Computed values

orthorhombic As2BeSi (Pmc2_1, orthorhombic), gap: HSE06, wavelength: 589, thickness: 500 / r2SCAN / calculated E_P at the smallest direct gap 1.60 eV
tetragonal AsB2P (I-42d, tetragonal), gap: HSE06, wavelength: 589, thickness: 500 / r²SCAN+rVV10 / calculated E_P at the smallest direct gap 0.00 eV
rhombohedral perovskite AlLaO3, gap: HSE06, wavelength: 589, thickness: 500 / r2SCAN / calculated E_P at the smallest direct gap 0.02 eV
tetragonal O4SiZr (I4_1/amd, tetragonal), gap: HSE06, wavelength: 193, thickness: 500 / r2SCAN / calculated E_P at the smallest direct gap 0.03 eV
Cs3MgBrCl4 (I4/mcm), gap: HSE06, wavelength: 589, thickness: 500 / r²SCAN+rVV10 / calculated E_P at the smallest direct gap 1.01 eV
tetragonal HfO8PoSi2 (I-4m2, tetragonal), gap: HSE06, wavelength: 589, thickness: 500 / r2SCAN / calculated E_P at the smallest direct gap 2.14 eV
Tb2HfN2S2 (Cmce), gap: HSE06, wavelength: 589, thickness: 500 / r2SCAN (remark: 4f levels left out) / calculated E_P at the smallest direct gap 0.14 eV
tetragonal F4LiY (I4_1/a, tetragonal), gap: HSE06, wavelength: 589, thickness: 500 / r2SCAN / calculated E_P at the smallest direct gap 6.15 eV
Ba2IrTaO6 (Fm-3m), gap: HSE06, wavelength: 589, thickness: 500 / r2SCAN / calculated E_P at the smallest direct gap 0.00 eV